Compound  Case  Functional  Remark  Result
interstitial hydrogen in amorphous indium silicon zinc oxide (In:Si:Zn = 3:1:2)  charge +1, as a hydroxyl whose O is bonded to Zn at 2.11 Å, In at 2.22 Å, In at 2.56 Å, with the next O 2.26 Å from H  r2SCAN  a learned potential made the glass; this method's wavenumbers just missed their lab check  harmonic O-H stretch wavenumber 3669 cm-1; O-H bond length 0.971 Å; Bader charge of H 0.56 e
aluminum nitride  ruthenium-for-aluminum substitution, charge +2, spin 1/2, about Cs symmetry, nucleus: N with 1 Ru at 1.86 Å and 3 Al at 1.96 to 2.01 Å, 1.86 Å from the atom with the most spin  HSE06  -  isotropic ¹⁴N hyperfine coupling a 0.71 MHz; axial ¹⁴N hyperfine coupling b (A∥ = a + 2b) 5.77 MHz; quadrupole coupling eQVzz/h of ¹⁴N 1.93 MHz; field-gradient asymmetry η 0.22; net spin on the atom (in its Voronoi cell) 0.089 electrons; net s spin on the atom (in its PAW sphere) 0.001 electrons